DFT results

Task: estimate the SCAN result for KLaTi2O6 (P4/mmm).
Answer: theoretical smallest valence-to-conduction band gap at the same k-point 2.469 eV

Task: estimate the HSE06+D3 result for Ga2PbBr6 (R3) ((0001) in-plane biaxial strain of -4.5%).
Answer: lowest q = 0 optical phonon frequency ν_opt (minus sign if imaginary) 17.75 1/cm

Task: estimate the DFT-HSE06 result for SrAu5 (F-43m).
Answer: bulk modulus B0 98 GPa

Task: estimate the WC result for Heusler ZrPd2Al (Fm-3m) ((001) in-plane biaxial strain of +3%).
Answer: cell volume per atom 17 A^3/atom

Q: What does DFT-HSE06 give for CsIBr6 (R-3m)?
A: The theoretical smallest valence-to-conduction band gap at the same k-point is 1.934 eV.

Task: estimate the r2SCAN+D3(BJ) result for MgAu2F8 (C2/m) (-3% biaxial strain in the (001) plane).
Answer: theoretical smallest valence-to-conduction band gap at the same k-point 2.317 eV

Q: What does r2SCAN+rVV10 give for HfSnPt2Se8 (P2/m) (remark: doubtful: it includes the strain energy of another functional's geometry)?
A: The E_f is -0.7 eV atom⁻¹.

Task: estimate the PET-OMat-S (machine-learned potential) result for RuRh3Au4 (C222).
Answer: E_f 0.2 eV atom⁻¹

Task: estimate the r2SCAN+D3(BJ) result for W2MoS5Se (Cm) (remark: doubtful).
Answer: electron effective mass m* 0.64 m_e

Task: estimate the PET-OMat-S (machine-learned potential) result for AlB7N8 (P3m1) (+1% biaxial strain in the (0001) plane).
Answer: cell volume per atom 7 A^3/atom

Q: What does DFT-HSE06 give for LaAu2Cd2 (Fmmm)?
A: The cell volume per atom is 24 A^3/atom.

Q: What does DFT (LDA) give for In2Ga5P7 (R3m)?
A: The hole effective mass (harmonic mean over directions) is 0.258 m_e.